First-principles data

rhombohedral Mn2Pd4AlSn in R-3m, rhombohedral
functional: DFT-r2SCAN
electrons per atom (filled shells, Mn 3d): 5.4
band centre from the Fermi level (filled shells, Mn 3d): -3.36 eV
electrons per atom (filled shells, Pd 4d): 9.4
band centre from the Fermi level (filled shells, Pd 4d): -3.62 eV
electrons per atom (filled shells, Al 3p): 2.4
band centre from the Fermi level (filled shells, Al 3p): -3.67 eV

orthorhombic Cs2Zn3GeAs4 in C222, orthorhombic
functional: r2SCAN+rVV10
interband ε2 (0.5 eV): 0.85
interband ε2 (0.75 eV): 0.72
interband ε2 (1 eV): 0.84
interband ε2 (1.25 eV): 1.2
interband ε2 (1.5 eV): 1.1
interband ε2 (2 eV): 2.0

NaCl-type plutonium phosphide
functional: DFT-r2SCAN
energy of formation: -1.5 eV per atom
experimental value: formation enthalpy = -318 kJ/mol (298 K)

MnCu6Ga in P-6m2
functional: DFT-r2SCAN
remark: metallic, and in good metals electrons carry most of the heat
bulk over shear modulus: 3.17
longitudinal sound speed: 4.87 km/s
transverse sound speed: 2.30 km/s
mean sound speed: 2.58 km/s
Debye temperature: 334 K
minimum lattice thermal conductivity: 0.99 W/(m K)

trigonal TaNb2Se2S4 in P3m1, trigonal
functional: r2SCAN+rVV10
density: 5.68 g/cm³

Ra3In2O5F2 in I4/mmm
functional: r2SCAN shifted to the HSE06 gap
onset of direct absorption at 1 per μm: 3.76 eV
theoretical onset above band gap: 0.92 eV
onset of direct absorption at 10 per μm: 5.10 eV
direct absorption at 589 nm: 0.00 per μm
efficiency of an ideal solar cell 0.5 μm thick by direct absorption: 0.3 %

trigonal Pa2NpO6 in P-3m1, trigonal
functional: DFT-HSE06
theoretical band gap: 0.2 eV

RbKAgH3 in P21/m
functional: DFT-r2SCAN
electron mass (along b): 0.30 m_e
electron mass (at 5° from a): 0.65 m_e
electron mass (at 5° from the normal to the ab plane): 1.7 m_e

tetragonal Ca2FeO4 in I4/mmm, tetragonal
functional: r2SCAN+U
volume: 12 Å³ per atom

orthorhombic BaPt3Al5 in Cmcm, orthorhombic
functional: DFT-r2SCAN
shear modulus: 47.0 GPa
Young's modulus: 123 GPa
Poisson ratio: 0.31
density: 8.22 g/cm³
hydrostatic bulk modulus: 108 GPa
universal anisotropy index: 0.28

orthorhombic LaPrZr2O7 in Imma, orthorhombic
functional: DFT-r2SCAN
remark: 4f levels left out
energy above hull: 0.0 meV/atom
density: 6.07 g/cm³

monoclinic KTlIn2Cl4 in P2/m, monoclinic
functional: r2SCAN+rVV10
mean electron mass: 0.39 electron masses

monoclinic Sr3Mg2Au4 in C2/m, monoclinic
functional: DFT-r2SCAN
electrons per atom (filled shells, Au 5d): 9.9
band centre from the Fermi level (filled shells, Au 5d): -4.80 eV

tetragonal YMnAl5 in P4/mmm, tetragonal
functional: DFT-r2SCAN
shear modulus: 63.8 GPa
Young's modulus: 151 GPa
Poisson ratio: 0.19
density: 3.64 g/cm³
hydrostatic bulk modulus: 79.7 GPa
universal anisotropy index: 0.14

orthorhombic Nb10Si3B3 in Fmm2, orthorhombic
functional: DFT-r2SCAN
unscreened plasma energy of free electrons: 2.66 eV
least unscreened plasma energy over polarisations: 2.61 eV
lowest plasmon: 21.04 eV
sunlight absorbed by an opaque piece: 44 %
daylight through a 10 nm film: 22 %
width of hyperbolic range: 0.00 eV

orthorhombic Bi4Se3S3 in Pmc21, orthorhombic
functional: r2SCAN + SOC
valence spin splitting: 19 meV
conduction spin splitting: 27 meV

monoclinic Li2Mn(SO4)2·2H2O in P21/c, monoclinic
functional: DFT-HSE06
theoretical band gap: 6.2 eV

rocksalt cadmium monosulfide in Fm-3m, cubic
functional: DFT-r2SCAN
mean electron mass: 0.23 electron masses
experimental value: CdS (P63mc): electron mass = 0.2 m_e (300 K)

monoclinic CdC5ONH5Cl2 in C2/c, monoclinic
functional: r2SCAN+rVV10
remark: elastically unstable
density: 2.47 g/cm³

monoclinic KGd2NbO6 in C2/m, monoclinic
functional: DFT-r2SCAN
hole mass (along b): 1.3 m_e
hole mass (at 3° from a): 3.0 m_e

orthorhombic Ti3Zn2Al2 in Cmmm, orthorhombic
functional: DFT-r2SCAN
electrons per atom (filled shells, Ti 3d): 3.1
band centre from the Fermi level (filled shells, Ti 3d): -1.51 eV
electrons per atom (filled shells, Zn 3d): 9.9
band centre from the Fermi level (filled shells, Zn 3d): -7.47 eV
electrons per atom (filled shells, Al 3p): 2.6
band centre from the Fermi level (filled shells, Al 3p): -3.08 eV

orthorhombic Li3CuH4 in Pmn21, orthorhombic
functional: DFT-HSE06
theoretical band gap: 3.2 eV

tetragonal MoNi9Ga2 in P4/mmm, tetragonal
functional: DFT-r2SCAN
field gradient Vzz (Mo): 4.11 ×10²¹ V/m²
field gradient's asymmetry (Mo): 0.00
quadrupole coupling size (Mo): 2.19 MHz
highest NQR line (Mo): 0.656 MHz
field gradient Vzz (Ga): 0.60 ×10²¹ V/m²
field gradient's asymmetry (Ga): 0.00

orthorhombic KNb3O6(TeO3)2 in Pbcm, orthorhombic
functional: DFT-r2SCAN
electron mass (along c): 0.55 m_e
electron mass (along b): 7.2 m_e
electron mass (along a): 12 m_e